First-principles data

Task: estimate the r2SCAN+D3(BJ) result for Y2ZrAs3 (110) (#139) (8.4 Å thick film).
Answer: density of electronic states g(E) within roughly 0.2 eV on either side of the Fermi level 0.270 states/eV per atom

Q: What does HSE give for the (001) surface of Pd3AuSn (C2/c) (4.6 Å film)?
A: The density of electronic states g(E) within roughly 0.2 eV on either side of the Fermi level is 0.251 states/eV per atom.

Q: What does HSE give for LaRhGe2 (001) (#63) (4.3 Å thick film)?
A: The density of electronic states g(E) within roughly 0.2 eV on either side of the Fermi level is 0.659 states/eV per atom.

Q: What does MS-PBEl give for a freestanding sheet of NbMoS4 (#59) (2-layer)?
A: The density of electronic states g(E) within roughly 0.2 eV on either side of the Fermi level is 0.436 states/eV per atom.